Calculated properties

Y₂RuSn in P4/mmm, No. 123 by r²SCAN → reflectivity at 450 nm 51 %, reflectivity at 550 nm 54 %, reflectivity at 633 nm 55 %, reflectivity at 650 nm 54 %
Au₂GeTe in R-3m, No. 166 by r²SCAN → reflectivity at 450 nm 68 %, reflectivity at 550 nm 72 %, reflectivity at 633 nm 77 %, reflectivity at 650 nm 78 %
TiMoFe₄ in F-43m, No. 216 by r²SCAN → reflectivity at 450 nm 57 %, reflectivity at 550 nm 61 %, reflectivity at 633 nm 61 %, reflectivity at 650 nm 61 %
Ca₈PdAg₂ in C2/m, No. 12 by r²SCAN → reflectivity at 450 nm 50 %, reflectivity at 550 nm 66 %, reflectivity at 633 nm 68 %, reflectivity at 650 nm 69 %
YFeCoB2 in I-4m2 by r²SCAN → reflectivity at 450 nm 31 %, reflectivity at 550 nm 41 %, reflectivity at 633 nm 46 %, reflectivity at 650 nm 46 %
LaCo₂PN in Cmcm, No. 63 by r²SCAN → reflectivity at 450 nm 39 %, reflectivity at 550 nm 41 %, reflectivity at 633 nm 46 %, reflectivity at 650 nm 47 %
YNi₄Ge₂ in P4₂/mnm, No. 136 by r²SCAN → reflectivity at 450 nm 46 %, reflectivity at 550 nm 58 %, reflectivity at 633 nm 59 %, reflectivity at 650 nm 60 %
BaPt₅Au₇ in Imm2, No. 44 by r²SCAN → reflectivity at 450 nm 48 %, reflectivity at 550 nm 53 %, reflectivity at 633 nm 58 %, reflectivity at 650 nm 58 %
LaNi₂GaN in Cmcm, No. 63 by r²SCAN → reflectivity at 450 nm 46 %, reflectivity at 550 nm 53 %, reflectivity at 633 nm 57 %, reflectivity at 650 nm 57 %
BaCu₃S₃ in R-3, No. 148 by r²SCAN → reflectivity at 450 nm 27 %, reflectivity at 550 nm 19 %, reflectivity at 633 nm 16 %, reflectivity at 650 nm 16 %
Ti₃FeCu₂Al₃ in P-62m, No. 189 by r²SCAN → reflectivity at 450 nm 53 %, reflectivity at 550 nm 52 %, reflectivity at 633 nm 60 %, reflectivity at 650 nm 60 %
Pd₃Pt₂Ag₃ in Immm, No. 71 by r²SCAN → reflectivity at 450 nm 58 %, reflectivity at 550 nm 64 %, reflectivity at 633 nm 67 %, reflectivity at 650 nm 67 %
Sr₃Fe₂RuO₉ in P-3m1, No. 164 by r2SCAN+U → reflectivity at 450 nm 24 %, reflectivity at 550 nm 35 %, reflectivity at 633 nm 24 %, reflectivity at 650 nm 22 %
Sr₃Au₄Al₇ in C2/m, No. 12 by r²SCAN → reflectivity at 450 nm 60 %, reflectivity at 550 nm 65 %, reflectivity at 633 nm 64 %, reflectivity at 650 nm 64 %
ZrRhGa₅ in P4/mmm, No. 123 by r²SCAN → reflectivity at 450 nm 51 %, reflectivity at 550 nm 51 %, reflectivity at 633 nm 53 %, reflectivity at 650 nm 52 %
HfTiC in P3m1 by r²SCAN → reflectivity at 450 nm 39 %, reflectivity at 550 nm 32 %, reflectivity at 633 nm 44 %, reflectivity at 650 nm 46 %
Sr₂Pd₅Ag₅ in Pmmm, No. 47 by r²SCAN → reflectivity at 450 nm 55 %, reflectivity at 550 nm 56 %, reflectivity at 633 nm 57 %, reflectivity at 650 nm 58 %
Nb₅RhIr₄ in P4/mmm, No. 123 by r²SCAN → reflectivity at 450 nm 62 %, reflectivity at 550 nm 58 %, reflectivity at 633 nm 54 %, reflectivity at 650 nm 53 %
MoSi in P2₁3, No. 198 by r²SCAN → reflectivity at 450 nm 47 %, reflectivity at 550 nm 44 %, reflectivity at 633 nm 39 %, reflectivity at 650 nm 39 %
CaLa3Cu4 in P4/mmm by r²SCAN → reflectivity at 450 nm 48 %, reflectivity at 550 nm 49 %, reflectivity at 633 nm 46 %, reflectivity at 650 nm 47 %
SrAgZnAl₂ in Imm2, No. 44 by r²SCAN → reflectivity at 450 nm 53 %, reflectivity at 550 nm 57 %, reflectivity at 633 nm 62 %, reflectivity at 650 nm 62 %
Sr₂MgPd₄Al₃ in P-4m2, No. 115 by r²SCAN → reflectivity at 450 nm 61 %, reflectivity at 550 nm 74 %, reflectivity at 633 nm 72 %, reflectivity at 650 nm 74 %
YTa2Ru2 in I4/mmm by r²SCAN → reflectivity at 450 nm 47 %, reflectivity at 550 nm 48 %, reflectivity at 633 nm 47 %, reflectivity at 650 nm 48 %
MnFe₂Zn in P4/mmm, No. 123 by r²SCAN → reflectivity at 450 nm 53 %, reflectivity at 550 nm 57 %, reflectivity at 633 nm 58 %, reflectivity at 650 nm 58 %